Calculated properties

We ran r2SCAN on Gd3Ru2In4 (No. 174) and found that its formation energy from the elements is -0.48 eV per atom.

We ran r2SCAN+rVV10 on Na2InBi2 (No. 12) and found that its elongation of the Wulff shape is 1.01, its ECS flatness is 1.83, its dominant facet family's share of the equilibrium crystal shape (ECS) area is 37 %, its average surface energy of the equilibrium crystal shape is 0.36 J/m^2, its E_f of a 5 nm nanoparticle is -0.221 eV per atom and its equilibrium morphology sphericity is 0.88.

When Sr3Ga2O6 (No. 161) is calculated with HSEsol, the V/N is 15.6 Å3/atom.

When B2 FeCo is calculated with the RPA on formation and cohesion (on r2SCAN's orbitals) (remark: from ferromagnetic hcp Co), the RPA formation energy is -0.11 eV per atom.

When MnFe3Si8 (P4/mmm) is calculated with r2SCAN, the G is 124 GPa and the elastic modulus (E) is 307 GPa.

When the (100) Ag2CdSiSe2S2 surface (No. 5) is calculated with r2SCAN+rVV10, the valence band maximum below the vacuum level is 5.18 eV.

When Mg2Pd2Si (No. 71) is calculated with r2SCAN, the net magnetic moment μ is 0.00 μB/atom.

When ordered Mg0.5Cd0.5Te0.5S0.5 (No. 160) is calculated with r2SCAN+rVV10, the theoretical band-gap energy is 1.27 eV.